Computed values

We ran HSE06 on Ag4 C1 S6 Si1 (Pm, no. 6) and found that its energy at which optical absorption first reaches 10 per micrometre is 2.914 eV, its reflectance at 589 nm is 23.09 %, its index of refraction at 589 nm is 2.849, its imaginary refractive index (589 nm) is 0.065, its index of refraction at 193 nm is 2.062 and its imaginary refractive index (193 nm) is 1.583.
We ran HSE06 on Ge1 Si5 W3 (I4mm, no. 107) and found that its calculated VBM–CBM gap is 0.00 eV.
We ran MACE-MPA-0 (machine-learned potential) on Ir1 K1 S2 (R-3m, no. 166) and found that its bulk modulus K is 66 GPa.
When In2Al4As5Bi (P3m1) (-2.25% biaxial strain in the (0001) plane, other dimensions held) is calculated with AM05, the calculated VBM–CBM gap is 0.00 eV.